Computed values

Compound & Space group & Case & Method & Remark & Result & measured \\
\hline
HfLi$_{2}$Cl$_{6}$ & R$\bar{3}$, No. 148 & uniaxial strain ∥ [11$\bar{2}$0]: -3% & r2SCAN+D3(BJ) & - & calculated direct gap E$_{g}$,dir 4.694 eV & - \\
Ge & P43212 & +3% biaxial strain in the (001) plane, other dimensions held & HSE06 & - & calculated direct gap E$_{g}$,dir 0.585 eV; strain-induced change in total energy 20.63 meV/atom; mean in-plane stress (negative in compression) 4.938 GPa & - \\
Pb$_{2}$CdS$_{3}$ & Immm, No. 71 & - & r2SCAN & - & calculated direct gap E$_{g}$,dir 1.569 eV & - \\
Ga$_{2}$SiS & I$\bar{4}$2d, No. 122 & - & LDA & - & calculated direct gap E$_{g}$,dir 1.428 eV & - \\
TiBi$_{2}$PbO$_{6}$ & R3, No. 146 & - & AM05 & - & calculated direct gap E$_{g}$,dir 2.376 eV & - \\
zinc-blende GaN & F-43m & -1.6% biaxial strain in the (001) plane & PBEsol & - & calculated direct gap E$_{g}$,dir 1.780 eV & unstrained GaN (β, F-43m): band gap = 3.23 eV (300 K, direct) \\
Al$_{2}$InP$_{3}$ & Imm2, No. 44 & at 1 gigapascals & DD-RSH-CAM & - & calculated direct gap E$_{g}$,dir 2.373 eV & - \\
ordered Na$_{3}$GaAs$_{1.5}$P$_{0.5}$ & Cm, No. 8 & - & LDA & doubtful: it relaxed to a cell whose proportions differ from the given one's by over 8% & calculated direct gap E$_{g}$,dir 0.844 eV & - \\
BeHgMgS$_{3}$ & Imm2, No. 44 & (001)-plane biaxial strain: -4.5%, cell clamped out of plane & HSE06 & - & calculated direct gap E$_{g}$,dir 2.755 eV; strain-induced change in total energy 41.25 meV/atom; mean in-plane stress (negative in compression) -7.844 GPa & - \\
high-temperature tetragonal NbPO$_{5}$ & - & +0.8% (100) biaxial strain & DD-RSH-CAM & - & calculated direct gap E$_{g}$,dir 7.067 eV & - \\
W$_{2}$InCsO$_{8}$ & P$\bar{3}$m1, No. 164 & -3% (10$\bar{1}$0) biaxial strain & GAM & - & calculated direct gap E$_{g}$,dir 4.631 eV & - \\
zinc-blende GaSb & - & +1.2% (111) biaxial strain & HSE06 & - & calculated direct gap E$_{g}$,dir 0.539 eV & unstrained GaSb (zincblende, F-43m): band gap = 0.73 eV (300 K) \\